{"compound": "tetragonal potassium trifluoromanganate", "space_group": "I4/mcm, No. 140", "method": "PBEsol", "remark": "not the ground state", "magnetic moment [μ_B/atom]": 1.00}
{"compound": "NiPd4(101) slab", "space_group": "I4/mmm, No. 139", "system": "8.1-Å-thick slab", "method": "r2SCAN", "remark": "doubtful: two programs disagree under PBEsol", "magnetic moment [μ_B/atom]": 0.51}
{"compound": "Ga4NiCo2Ir(11-20) slab", "space_group": "R-3m, No. 166", "system": "10.3-Å-thick slab", "method": "PBEsol", "magnetic moment [μ_B/atom]": 0.01}
{"compound": "Co5Si(110) slab", "space_group": "P4/mmm, No. 123", "system": "7.3-Å-thick slab", "method": "r2SCAN", "magnetic moment [μ_B/atom]": 1.27}
{"compound": "MnRh2Al", "space_group": "Fm-3m", "method": "PBEsol", "magnetic moment [μ_B/atom]": 1.02}
{"compound": "Ni5Fe3", "space_group": "Cmmm, No. 65", "method": "r2SCAN", "magnetic moment [μ_B/atom]": 1.54}
{"compound": "MnCo4", "space_group": "I4/m", "system": "(110) surface, 11.6 Å film", "method": "r2SCAN", "magnetic moment [μ_B/atom]": 2.20}
{"compound": "Cr3Co", "system": "(001) film, about 8 Å thick ({110} on the underlying cubic axes), with Ni for the outermost Co", "method": "r2SCAN", "remark": "doubtful", "magnetic moment [μ_B/atom]": 0.84}
{"compound": "Eu2H3Br", "space_group": "P-3m1, No. 164", "method": "PBEsol+SOC", "magnetic moment [μ_B/atom]": 2.32}
{"compound": "Ti3InAl4N8", "space_group": "P3m1", "method": "PBEsol", "magnetic moment [μ_B/atom]": 0.16}
{"compound": "RuTl2Cl2Br4(001) slab", "space_group": "C2/m, No. 12", "system": "11.6-Å-thick slab", "method": "PBEsol", "magnetic moment [μ_B/atom]": 0.22}
{"compound": "Pu2RuOsB8", "space_group": "Amm2", "method": "r2SCAN", "remark": "not the ground state", "magnetic moment [μ_B/atom]": 0.79}
{"compound": "SnIrU(10-10) slab", "space_group": "P-62m, No. 189", "system": "18.9-Å-thick slab", "method": "PBEsol", "magnetic moment [μ_B/atom]": 0.71}
{"compound": "UPO4Cl", "space_group": "Cmcm", "system": "(001) surface, 7.0 Å film", "method": "r2SCAN", "magnetic moment [μ_B/atom]": 0.29}
{"compound": "Ni5Pt2Fe2", "system": "(100)-cut slab, ~12 Å thick, indexed on the ordered crystal's axes, outermost Ni replaced by Pd", "method": "r2SCAN", "magnetic moment [μ_B/atom]": 1.06}
{"compound": "V3Ti5C2N2(010) slab", "space_group": "Cm, No. 8", "system": "10.2-Å-thick slab", "method": "LDA", "magnetic moment [μ_B/atom]": 0.12}
{"compound": "Al6Fe5(001) slab", "space_group": "Immm, No. 71", "system": "5.9-Å-thick slab", "method": "PBEsol", "magnetic moment [μ_B/atom]": 0.52}
{"compound": "CsKNaUCl6", "space_group": "F-43m", "method": "HSE06", "magnetic moment [μ_B/atom]": 0.30}
{"compound": "Sn3VS3Se5", "space_group": "Pm, No. 6", "system": "free-standing 2D crystal, 1L", "method": "LDA", "magnetic moment [μ_B/atom]": 0.00}
{"compound": "VHfO4(100) slab", "space_group": "C2/m, No. 12", "system": "18.1-Å-thick slab", "method": "r2SCAN", "magnetic moment [μ_B/atom]": 0.17}
{"compound": "Cr2GdSi2", "space_group": "I4/mmm, No. 139", "method": "PBEsol", "magnetic moment [μ_B/atom]": 1.59}
{"compound": "AlFe2W(110) slab", "space_group": "P4/mmm, No. 123", "system": "4.0-Å-thick slab", "method": "r2SCAN+SOC", "magnetic moment [μ_B/atom]": 1.12}
{"compound": "AgV4S8(001) slab", "space_group": "I-4m2, No. 119", "system": "14.4-Å-thick slab", "method": "PBEsol", "magnetic moment [μ_B/atom]": 0.24}
{"compound": "GaZn2Co2(100) slab", "space_group": "P4/mbm, No. 127", "system": "5.9-Å-thick slab", "method": "AM05", "magnetic moment [μ_B/atom]": 0.32}
{"compound": "NiPdF6(10-10) slab", "space_group": "R-3, No. 148", "system": "7.1-Å-thick slab", "method": "HSE06", "magnetic moment [μ_B/atom]": 0.15}
{"compound": "MnK2I5", "space_group": "I4mm, No. 107", "method": "r2SCAN+rVV10", "magnetic moment [μ_B/atom]": 0.50}
{"compound": "Ni3Rh", "system": "(100)-cut slab, t_film ≈ 8 Å, surface ∥ parent {0001}_hex, Fe replacing the outermost Ni", "method": "HSE06", "magnetic moment [μ_B/atom]": 1.77}
{"compound": "Co3Al4", "space_group": "R-3m", "system": "(10-11) surface, 10.2 Å film", "method": "PBEsol", "magnetic moment [μ_B/atom]": 0.11}
{"compound": "GdCu2In", "space_group": "Fm-3m", "system": "(110) surface, 4.6 Å film", "method": "r2SCAN", "magnetic moment [μ_B/atom]": 1.90}
{"compound": "FeLiSi2O6 pyroxene(110) slab", "space_group": "C2/c, No. 15", "system": "12.6-Å-thick slab", "method": "r2SCAN", "remark": "not the ground state", "magnetic moment [μ_B/atom]": 0.50}
{"compound": "IrB", "system": "(100) film, about 8 Å thick, with Co for the outermost Ir", "method": "HSE03", "magnetic moment [μ_B/atom]": 0.25}
{"compound": "Fe2Co2Ni", "space_group": "I4mm", "system": "(110) surface, 3.5 Å film", "method": "PBEsol", "magnetic moment [μ_B/atom]": 2.03}